We ran PBEsol on delafossite AgRhO2 and found that its G is 41 GPa and its elastic modulus is 113 GPa.